Simulation summary

Crystal  Space group  Functional  Result
orthorhombic CdCs2HfTe4  #70  r²SCAN+rVV10  mean Cs Bader volume 42.0 Å³; mean Cd Bader volume 23.7 Å³; mean Hf Bader volume 17.5 Å³; mean Te Bader volume 53.7 Å³
monoclinic Cu5La5Ni2  #12  r²SCAN  mean La Bader volume 23.9 Å³; mean Ni Bader volume 18.6 Å³; mean Cu Bader volume 22.2 Å³
Ba2RhCuGa6  R-3m  r²SCAN  mean Ba Bader volume 27.7 Å³; mean Rh Bader volume 21.8 Å³; mean Cu Bader volume 18.9 Å³; mean Ga Bader volume 20.6 Å³
monoclinic AgAlBa2Zn6  #12  r²SCAN  mean Ba Bader volume 29.6 Å³; mean Ag Bader volume 25.2 Å³; mean Zn Bader volume 21.7 Å³; mean Al Bader volume 17.2 Å³
tetragonal Ga6Pu  #125  r²SCAN  mean Pu Bader volume 22.6 Å³; mean Ga Bader volume 18.8 Å³
tetragonal Ge4Pd3PtSr2  #115  r²SCAN  mean Sr Bader volume 18.0 Å³; mean Pd Bader volume 21.3 Å³; mean Pt Bader volume 23.8 Å³; mean Ge Bader volume 18.4 Å³
monoclinic monobasic potassium phosphate  #14  r²SCAN  mean K Bader volume 20.4 Å³; mean H Bader volume 1.2 Å³; mean P Bader volume 2.9 Å³; mean O Bader volume 17.6 Å³
orthorhombic Al10Co2Sc  #63  r²SCAN  mean Sc Bader volume 12.1 Å³; mean Co Bader volume 28.2 Å³; mean Al Bader volume 12.4 Å³
cubic Br6Cs2MnV  #225  r²SCAN+U+rVV10  mean Cs Bader volume 36.2 Å³; mean Mn Bader volume 12.1 Å³; mean V Bader volume 12.5 Å³; mean Br Bader volume 34.7 Å³
Ca4Ni3(CN)2C  C2/m  r²SCAN  mean Ca Bader volume 13.6 Å³; mean Ni Bader volume 18.2 Å³; mean C Bader volume 12.1 Å³; mean N Bader volume 16.2 Å³
monoclinic Bi5In4Mg3  #12  r²SCAN+rVV10  mean Mg Bader volume 8.4 Å³; mean In Bader volume 28.6 Å³; mean Bi Bader volume 40.6 Å³
orthorhombic NbTi5  #38  r²SCAN  mean Ti Bader volume 15.9 Å³; mean Nb Bader volume 25.7 Å³
Sr5Hf3F22  P21212  r²SCAN  mean Sr Bader volume 15.9 Å³; mean Hf Bader volume 9.3 Å³; mean F Bader volume 13.4 Å³
C12H15N5O3  P-1  r²SCAN+rVV10  mean C Bader volume 8.1 Å³; mean H Bader volume 5.9 Å³; mean O Bader volume 16.8 Å³; mean N Bader volume 14.1 Å³
orthorhombic HfNb14Ta  #65  r²SCAN  mean Hf Bader volume 16.2 Å³; mean Ta Bader volume 20.2 Å³; mean Nb Bader volume 18.3 Å³
orthorhombic BIr2Mg2  #65  r²SCAN  mean Mg Bader volume 5.6 Å³; mean Ir Bader volume 26.1 Å³; mean B Bader volume 8.1 Å³
tetragonal Al2HfIr3  #123  r²SCAN  mean Hf Bader volume 12.1 Å³; mean Ir Bader volume 22.4 Å³; mean Al Bader volume 4.3 Å³
monoclinic CaNaO3Tl  #11  r²SCAN  mean Na Bader volume 8.3 Å³; mean Tl Bader volume 16.3 Å³; mean Ca Bader volume 11.5 Å³; mean O Bader volume 15.3 Å³
Mg8Ni2Rh  C2/m  r²SCAN  mean Mg Bader volume 7.1 Å³; mean Ni Bader volume 40.2 Å³; mean Rh Bader volume 50.6 Å³
ScFeB4  Pbam  r²SCAN  mean Sc Bader volume 9.1 Å³; mean Fe Bader volume 9.3 Å³; mean B Bader volume 8.2 Å³
triclinic F6HKPb  #1  r²SCAN  mean K Bader volume 20.2 Å³; mean Pb Bader volume 13.4 Å³; mean H Bader volume 0.8 Å³; mean F Bader volume 16.3 Å³
K2TaTe3O12  R-3m  r²SCAN  mean K Bader volume 23.8 Å³; mean Ta Bader volume 9.0 Å³; mean Te Bader volume 9.0 Å³; mean O Bader volume 15.6 Å³
tetragonal AuHf2Mn  #123  r²SCAN  mean Hf Bader volume 15.9 Å³; mean Mn Bader volume 18.1 Å³; mean Au Bader volume 24.2 Å³
trigonal CdNa2Se2  #156  r²SCAN+rVV10  mean Na Bader volume 9.5 Å³; mean Cd Bader volume 23.4 Å³; mean Se Bader volume 40.3 Å³
orthorhombic La2Pd5Sb3  #36  r²SCAN  mean La Bader volume 22.1 Å³; mean Pd Bader volume 19.8 Å³; mean Sb Bader volume 24.7 Å³
cubic Br6K2S  #225  r²SCAN+rVV10  mean K Bader volume 22.2 Å³; mean S Bader volume 13.7 Å³; mean Br Bader volume 34.4 Å³
orthorhombic Ag3La2  #43  r²SCAN  mean La Bader volume 25.4 Å³; mean Ag Bader volume 25.8 Å³
monoclinic Co3MgO6  #5  r²SCAN+U  mean Mg Bader volume 4.9 Å³; mean Co Bader volume 6.9 Å³; mean O Bader volume 12.1 Å³
orthorhombic Cu2Zr  #63  r²SCAN  mean Zr Bader volume 14.7 Å³; mean Cu Bader volume 15.4 Å³
monoclinic Co3NiO8  #12  r²SCAN+U  mean Ni Bader volume 6.7 Å³; mean Co Bader volume 6.7 Å³; mean O Bader volume 11.9 Å³
MnNbVO6  Cm  r²SCAN+U  mean Mn Bader volume 10.3 Å³; mean Nb Bader volume 9.5 Å³; mean V Bader volume 6.6 Å³; mean O Bader volume 13.5 Å³
orthorhombic CsHO8P2Zn2  #64  r²SCAN  mean Cs Bader volume 38.2 Å³; mean Zn Bader volume 10.6 Å³; mean H Bader volume 1.1 Å³; mean P Bader volume 2.9 Å³; mean O Bader volume 17.2 Å³